Calculations on NaCl-type hafnium monocarbide (+1% biaxial strain in the (111) plane) with r²SCAN yield an a of 4.664 Å, a density ρ of 12.47 g/cm³, a mean distance to the closest neighbouring atom of 2.332 Å, a shortest C–neighbor distance in the first coordination shell of 2.332 Å, a distance from C to its farthest first-shell neighbor of 2.332 Å and an ε$_{zz}$ (z normal to the (111) plane) of -0.467 %. Experimentally, unstrained HfC (B1, Fm-3m) has a = 4.648 Å. Experimentally, unstrained HfC (cubic, Fm-3m) has a density of 12.76 g/cm³ (theoretical (fully dense)).
With r²SCAN, we obtain for Ag$_{3}$NbS$_{2}$Se$_{2}$ in Cmm2 an a of 8.457 Å, a lattice parameter b of 8.861 Å, a unit-cell edge length c of 6.124 Å, a density ρ of 4.622 g/cm³, a mean distance to the closest neighbouring atom of 2.444 Å and an average distance between Se and its 4 nearest neighbours of 2.597 Å.
With r²SCAN, we obtain for intermetallic YZrCd$_{2}$ in P4/mmm an a of 3.599 Å, a unit-cell edge length c of 7.302 Å, a density ρ of 7.109 g/cm³, a mean distance to the closest neighbouring atom of 3.096 Å and an average distance between Cd and its 9 nearest neighbours of 3.162 Å.
With r²SCAN, we obtain for Cu$_{2}$In$_{2}$SO$_{3}$ in Cm an a of 11.69 Å, a lattice parameter b of 3.445 Å, a unit-cell edge length c of 5.836 Å, a density ρ of 6.175 g/cm³, a mean distance to the closest neighbouring atom of 1.982 Å and a β (conventional cell) of 90.80 °.